| crystal | symmetry | case | method | remark | result | measured |
|---|---|---|---|---|---|---|
| Al3GaO6 | R-3 | neutral Ga vacancy, 40-atom cell | DFT-PBE | - | total spin magnetic moment of the cell 3 μB; largest local magnetic moment (spin contribution) 0.275 μB | - |
| HfZrSe4 | P-3m1 | Sb substituting for Se (site 4 of 4), 12.5% Sb | rev-vdW-DF2 | - | a-axis length 3.712 Å; unit-cell parameter c 25.29 Å; mean dopant-site bond length (CN = 3) 3.035 Å; ΔV/V (per-atom volumes) 0.607 % | - |
| CdSnMoO$_{6}$ | P312 | - | DFT-PBE | without LO-TO splitting | maximum zone-center phonon frequency (no LO-TO splitting) 708 cm-1 | - |
| In$_{2}$GaSb$_{3}$ | P3m1 | (11$\bar{2}$0) slab, 6.8-Å-thick slab | DFT-PBE | - | IP 4.47 eV | - |
| KNaSe | F$\bar{4}$3m | substitutional Sb on the Se site, 1 out of 8 | DFT-PBE | doubtful: it includes the strain energy of another functional's geometry | energy of substitution 2.89 eV | - |
| Ga$_{3}$AlAs$_{3}$Sb | P3m1 | (11$\bar{2}$0) slab, 10.3-Å-thick slab | PBE+D4 | - | computed minimum direct band gap 1.031 eV | - |
| LaCeO2Te | I4mm | - | DFT-HSE06 | - | largest local magnetic moment (spin contribution) 0.963 μB | - |
| HfSiC$_{2}$ | R3m | (11$\bar{2}$0) slab, 11.5-Å-thick slab | HSE06@PBE | - | computed band gap 1.20 eV | - |
| tetradymite-type Sb$_{2}$SeTe$_{2}$ | R$\bar{3}$m | neutral Se-site vacancy, 35-site supercell | PBE+D3(BJ) | - | computed energy of the lowest unoccupied state relative to the highest occupied state 0.000 eV | - |
| magnesium metagermanate | C2/m | - | WC | doubtful: it includes the strain energy of another functional's geometry | heat of formation -2.08 eV/atom | MgGeO3 (phase not stated): formation enthalpy = -1208.3 kJ/mol, or -2.5046 eV/atom (298 K) |
| YCI | C2/m | sheet, 1 layer | MACE-MPA-0 (machine-learned potential) | doubtful: it includes the strain energy of another functional's geometry | heat of formation -0.99 eV/atom | - |
| tetragonal lead titanate | P4mm | substitutional P on the O site (next to 2 Ti), biaxial ε$_{∥}$ = +2% on (001), 16.7% P | DFT-PBEsol | - | unit-cell parameter c 4.976 Å; mean dopant-site bond length (CN = 2) 2.367 Å; ΔV/V (per-atom volumes) 23.34 % | - |
| MoIr | P$\bar{6}$m2 | - | DFT-PBEsol | - | D(E) averaged from about 0.2 eV below to about 0.2 eV above E$_{F}$ 0.763 states/eV per atom; average band velocity magnitude at E$_{F}$ 5.845 10⁵ m/s | - |
| In$_{2}$AlGaO$_{6}$ | Cm | - | DFT-PBEsol | - | ΔH$_{mix}$ relative to InGaO$_{3}$ (Cm) and InAlO$_{3}$ (Cm) -6.853 meV atom⁻¹ | - |
| BeZn$_{3}$S$_{3}$Se | P3m1 | (11$\bar{2}$0) slab, 3.7-Å-thick slab | DFT-PBEsol | - | mean nearest-neighbour (NN) spacing 2.172 Å; slab thickness between the outermost nuclei 2.533 Å; shortest interatomic distance 2.010 Å | - |
| WMo$_{2}$ | - | (001)-cut slab, thickness ≈ 13 Å, indexed as {110} in the underlying cubic cell, Ru substituted for the outermost Mo | DFT-PBEsol | - | D(E) averaged from about 0.2 eV below to about 0.2 eV above E$_{F}$ 1.156 states/eV per atom | - |
| HfTi$_{2}$VO$_{8}$ | P2/m | neutral O self-interstitial, 24-site supercell | DFT-r2SCAN | - | total spin magnetic moment of the cell 2 μB; largest local magnetic moment (spin contribution) 0.998 μB | - |
| ordered Ba$_{0.25}$Sr$_{0.75}$Pb | Cm | - | DFT-PBE | - | calculated density 6.596 g/cm3; mean nearest-neighbour (NN) spacing 3.346 Å; a-axis length 10.37 Å; lattice constant b 9.475 Å; unit-cell parameter c 6.810 Å; conventional unit cell angle β 112.3 ° | - |
| HfZrTi$_{4}$N$_{6}$ | Pm | - | DFT-PBEsol | - | calculated density 7.438 g/cm3; mean nearest-neighbour (NN) spacing 2.134 Å; a-axis length 5.303 Å; lattice constant b 3.063 Å; unit-cell parameter c 7.493 Å; conventional unit cell angle β 90.10 ° | - |
| nickel | Fm$\bar{3}$m | - | revPBE | - | magnetic moment per atom 0.65 μ_B/atom | saturation moment per atom = 0.606 μB (at absolute zero) |
| EuO | Fm-3m | - | DFT-r2SCAN | - | average band velocity magnitude at E$_{F}$ 1.535 10⁵ m/s; largest local magnetic moment (spin contribution) 6.610 μB | ordered moment = 6.9 μB (rock salt, for Eu) |
| cubic titanium carbide | - | substitutional W on the Ti site, 1 out of 16 | DFT-r2SCAN | - | D(E) averaged from about 0.4 eV below to about 0.4 eV above E$_{F}$ 0.177 states/eV per atom | - |
| wurtzite boron nitride | - | (10$\bar{1}$0) slab, 11.1-Å-thick slab | revPBE | doubtful: it includes the strain energy of another functional's geometry | surface energy σ 1.81 J/m² | - |
| InB$_{2}$AlP$_{4}$ | Amm2 | substitutional Sn on the Al site (site 1 of 2), 1 out of 4 | SevenNet-l3i5 (machine-learned potential) | doubtful: it relaxed to a cell whose proportions differ from the given one's by over 8% | energy of substitution 1.54 eV | - |